According to r²SCAN+rVV10, Cl4 Pb1 Sr1 in Pmn21 has a total magnetic moment per atom of 0.00 μ_B/atom.